Simulation summary

1. NiGe(001)/Ge(001) interface with interstitial H, impurity sheet density 1.03×10¹⁴ cm⁻²: r2SCAN (remark: the Fermi level reaches a band edge; an idealized interface; this method failed its lab check) ΦBn 0.38 eV, p-type SBH -0.03 eV
2. V3Sb deposited on O-terminated diamond(001): r2SCAN with HSE06 band edges (remark: this method failed its lab check) n-SBH 2.54 eV, p-SBH 2.76 eV
3. hexagonal Ho(10-10) on a tetragonal Ba2HfS4(001) substrate: r2SCAN+rVV10 with HSE06 band edges (remark: this method failed a lab check: a barrier's change between two metals on one substrate; 4f levels left out) n-SBH -1.24 eV, p-SBH 2.87 eV
4. PdGa on InAlAs2(001): r2SCAN with HSE06 band edges (remark: this method failed its lab check) n-SBH 0.59 eV, p-SBH 0.77 eV
5. VN(100)/single-layer MoSi2N4 contact: r2SCAN+rVV10 with HSE06 band edges (remark: this method failed a lab check: a barrier's change between two contacts, against spectra) n-SBH 0.127 eV, p-SBH 2.25 eV
6. Im-3m Mo(111) on Pnma GeSe(100): r2SCAN+rVV10 with HSE06 band edges (remark: this method failed a lab check: a barrier's change between two metals on one substrate) n-SBH 0.48 eV, p-SBH 0.86 eV
7. P63/mcm Ti5Si3(10-11) on P31c Si3N4(10-10): r2SCAN+rVV10 with HSE06 band edges (remark: this method failed a lab check: a barrier's change between two metals on one substrate) n-SBH 3.77 eV, p-SBH 2.38 eV
8. TiSi deposited on AlP(001): r2SCAN with HSE06 band edges (remark: this method failed a lab check: a barrier's change between two contacts on one III–V crystal; this method failed a lab check: a barrier's change between two nitrides or other such compounds on Si or Ge) n-SBH 0.50 eV, p-SBH 1.75 eV
9. Au3Cu deposited on InP(001): r2SCAN with HSE06 band edges (remark: this method failed its lab check) n-SBH 0.50 eV, p-SBH 0.84 eV
10. cubic RuAl(111) on a cubic ZrO2(111) substrate: r2SCAN+rVV10 with HSE06 band edges (remark: this method failed a lab check: a barrier's change between two metals on one substrate) n-SBH 1.60 eV, p-SBH 3.40 eV
11. cubic ScS(100) on a monoclinic Cu2SiS3(010) substrate: r2SCAN+rVV10 with HSE06 band edges (remark: this method failed a lab check: a barrier's change between two metals on one substrate) n-SBH 1.26 eV, p-SBH 1.24 eV
12. ZrSi2(010)/Si(001) interface with As substituted for Si, impurity sheet density 1.69×10¹⁴ cm⁻²: HSE06 (remark: an idealized interface; the same calculation in r2SCAN failed its lab check) ΦBn 0.32 eV, p-type SBH 0.83 eV
13. CuS on GaN(0001): r2SCAN with HSE06 band edges (remark: this method failed its lab check) n-SBH 0.67 eV, p-SBH 2.48 eV
14. amorphous Zn0.7Zr0.3O1.3 on Si: r2SCAN with hybrid band edges (remark: a learned potential made the glass; this method failed its lab check) electron barrier height 0.128 eV, hole barrier height 2.956 eV
15. TiN(001)/Mg-terminated KMgF3(001) interface: r2SCAN+rVV10 with HSE06 band edges n-SBH 2.95 eV
16. hexagonal C(0001) on a rhombohedral LiTaO3(11-20) substrate: r2SCAN+rVV10 with HSE06 band edges (remark: this method failed a lab check: a barrier's change between two metals on one substrate) n-SBH 1.01 eV, p-SBH 4.23 eV
17. PtSi deposited on diamond(001): r2SCAN with HSE06 band edges (remark: this method failed its lab check) n-SBH 4.83 eV, p-SBH 0.47 eV
18. amorphous Ti1O1.45N0.36 on monolayer MoSe2: r2SCAN with hybrid band edges (remark: a learned potential made the glass; this method failed its lab check) electron barrier height -0.059 eV, hole barrier height 1.697 eV
19. ZrNi2Si2 deposited on Ge(111): r2SCAN with HSE06 band edges (remark: this method failed its lab check) n-SBH 0.65 eV, p-SBH 0.01 eV
20. PtSn deposited on Ga2AsP(001): r2SCAN with HSE06 band edges (remark: this method failed its lab check) n-SBH 1.27 eV, p-SBH 0.54 eV
21. rhombohedral Bi(0001) on a cubic GaAs(110) substrate: r2SCAN+rVV10 with HSE06 band edges (remark: this method failed a lab check: a barrier's change between two metals on one substrate) n-SBH 0.76 eV, p-SBH 0.54 eV [expt.: Bi on GaAs: Schottky barrier for electrons = 0.89 eV (300 K), Schottky barrier for holes = 0.61 eV (p-type, I-V)]
22. P6/mmm ScB2(0001) on P6322 SrTa4O11(10-12): r2SCAN+rVV10 with HSE06 band edges (remark: this method failed a lab check: a barrier's change between two metals on one substrate) n-SBH 0.39 eV, p-SBH 4.52 eV
23. Lu5Si3 on Si(001), with segregated N: r2SCAN with HSE06 band edges (remark: this method failed its lab check) n-SBH 0.19 eV, p-SBH 0.93 eV
24. amorphous Ge0.6Al0.4O1.31N0.33 on 4H-SiC: r2SCAN with hybrid band edges (remark: a learned potential made the glass; this method failed a lab check: barrier for electrons) electron barrier height 0.278 eV